Crystal  Case  Method  Remark  Desorption rate constant at 200 °C, log10(k/s⁻¹)  Desorption rate constant at 300 °C, log10(k/s⁻¹)  Desorption rate constant at 400 °C, log10(k/s⁻¹)
CH3Cl adsorbed on Si-terminated Mo3Si(110)  -  detailed balance with unit sticking on r²SCAN+rVV10//rev-vdW-DF2  the same calculation in rev-vdW-DF2 missed its lab check on binding energies  9.8  10.7  11.2
TaBr3 adsorbed on N-terminated ε-TaN(10-11)  -  detailed balance with unit sticking on rev-vdW-DF2  this method missed its lab check on binding energies  -44.5  -33.4  -25.7
SiCl3CH3 adspecies on the Si termination of TaSi2(10-12)  -  detailed balance with unit sticking on rev-vdW-DF2  this method missed its lab check on binding energies  12.1  12.7  13.1
SiFI3 adsorbed on Si-terminated t-MoSi2(112)  -  detailed balance with unit sticking on r²SCAN+rVV10//rev-vdW-DF2  the same calculation in rev-vdW-DF2 missed its lab check on binding energies; an adsorbate has partly split  -1.7  1.4  3.5
BH2N(CH3)2 on the (110) surface of tungsten  -  detailed balance with unit sticking on rev-vdW-DF2  this method missed its lab check on binding energies  -10.7  -5.7  -2.1
TaBr4 adspecies on the Al termination of Al3Ta(110)  -  detailed balance with unit sticking on RPBE//rev-vdW-DF2  the same calculation in rev-vdW-DF2 missed its lab check on binding energies  -1.2  2.2  4.5
SiFI3 adsorbed on Si-terminated CoSi2(111)  -  detailed balance with unit sticking on optB88-vdW//rev-vdW-DF2  the same calculation in rev-vdW-DF2 missed its lab check on binding energies  9.6  10.9  11.7
cyclo[CH(CH2CH3)CH2CH2CH2CH2](ads) on CoAl(110), Al/Co-terminated  -  detailed balance with unit sticking on r²SCAN+rVV10//rev-vdW-DF2  the same calculation in rev-vdW-DF2 missed its lab check on binding energies; the slab's lower magnetic state isn't used  8.2  9.7  10.8
Mo((CH3)3CN)2Cl2 adsorbed on Mo(110)  -  detailed balance with unit sticking on optB88-vdW//rev-vdW-DF2  the same calculation in rev-vdW-DF2 missed its lab check on binding energies; some starts fell apart, so it may be short-lived  -39.0  -28.7  -21.5
SiHF3 adsorbed on Si-terminated IrSi(011) (axes b < a < c)  -  detailed balance with unit sticking on rev-vdW-DF2  this method missed its lab check on binding energies  13.0  13.2  13.4
Hdmap adsorbed on Ni/Si-terminated NiSi(111)  Hdmap: 1-dimethylamino-2-propanol  detailed balance with unit sticking on rev-vdW-DF2  this method missed its lab check on binding energies  5.0  7.2  8.7
adsorbed MoCl5 on β-phase Mo2N(001) with a mixed Mo–N termination  -  detailed balance with unit sticking on RPBE//rev-vdW-DF2  the same calculation in rev-vdW-DF2 missed its lab check on binding energies  -30.2  -21.6  -15.6